Computed values

Within HSE06 on r2SCAN geometries, an O atom (bonded to 2 In, 1 Ga and 1 Zn at 1.98 to 2.20 Å) in InGaZnO4 (amorphous, quench rate = 3 K/ps) (pristine, quenched model 1) (remark: such values missed their lab check; a learned potential made the glass) is found to have a NQCC C_Q for ¹⁷O of 4.37 MHz. Methoxytrimethylsilane adsorbed on methyl-terminated amorphous SiO2 with residual OH (2.8 Si-CH3 and 1.4 OH per nm²), a model of SiOCH (1.45 nm² supercell) was studied in ωB97M-V//r2SCAN+rVV10 (remark: not checked against measurements; one patch of a glass that a learned potential made; the slab may have a lower form), where its molecular ΔE_ads (negative for binding) equals -0.91 eV.